formula	space group	case	theory	energy relative to the unstrained cell [meV/atom]	mean in-plane stress, positive in tension [GPa]
Ni4CeSi	#65	(001) plane strained biaxially by -1.5%	GGA-PBE	4.807	-3.876